Calculated properties

When AlAsS4 in I222, orthorhombic is calculated with r2SCAN+rVV10 and r2SCAN (remark: signs depend on the cell's orientation), the piezoelectric stress coefficient (e14) is -0.02 C/m², the piezoelectric stress coefficient (e25) is -0.06 C/m² and the piezoelectric stress coefficient (e36) is -0.04 C/m².
When Cu3CoF8 in P1 is calculated with r2SCAN+U and HSE06 (remark: signs depend on the cell's orientation), the piezoelectric stress coefficient (e31) is 0.12 C/m², the piezoelectric stress coefficient (e32) is 0.01 C/m², the piezoelectric stress coefficient (e33) is -0.24 C/m², the piezoelectric stress coefficient (e34) is -0.04 C/m², the piezoelectric stress coefficient (e35) is 0.00 C/m² and the piezoelectric stress coefficient (e36) is -0.01 C/m².
When the strontium bismuth indium sulfide Sr2BiInS5 in Cmc21, orthorhombic is calculated with r2SCAN+rVV10 and r2SCAN (remark: signs depend on the cell's orientation), the piezoelectric stress coefficient (e15) is 0.58 C/m², the piezoelectric stress coefficient (e24) is 0.21 C/m², the piezoelectric stress coefficient (e31) is 0.20 C/m², the piezoelectric stress coefficient (e32) is 0.32 C/m² and the piezoelectric stress coefficient (e33) is 0.03 C/m².
We ran r2SCAN+rVV10 and r2SCAN on Mg5TeSe4 in I-4m2, tetragonal (remark: signs depend on the cell's orientation) and found that its piezoelectric stress coefficient (e15) is -0.22 C/m² and its piezoelectric stress coefficient (e31) is -0.23 C/m².
We ran r2SCAN on Ca4HoO(BO3)3 in Cm, monoclinic (remark: signs depend on the cell's orientation) and found that its piezoelectric stress coefficient (e11) is 0.23 C/m², its piezoelectric stress coefficient (e12) is 0.48 C/m², its piezoelectric stress coefficient (e13) is -0.20 C/m², its piezoelectric stress coefficient (e15) is 0.22 C/m², its piezoelectric stress coefficient (e24) is 0.25 C/m² and its piezoelectric stress coefficient (e26) is 0.60 C/m².
We ran r2SCAN+rVV10 and r2SCAN on Cd2SeS in P-4m2 (remark: signs depend on the cell's orientation) and found that its piezoelectric stress coefficient (e15) is 0.27 C/m² and its piezoelectric stress coefficient (e31) is 0.28 C/m².
We ran r2SCAN+rVV10 and r2SCAN on Sr2SnS4 in Ama2 (remark: signs depend on the cell's orientation) and found that its piezoelectric stress coefficient (e15) is -0.52 C/m², its piezoelectric stress coefficient (e24) is 0.17 C/m², its piezoelectric stress coefficient (e31) is -0.37 C/m², its piezoelectric stress coefficient (e32) is -0.03 C/m² and its piezoelectric stress coefficient (e33) is 0.33 C/m².
We ran r2SCAN on benitoite-type TlGe3TaO9 (remark: signs depend on the cell's orientation) and found that its piezoelectric stress coefficient (e22) is -0.14 C/m².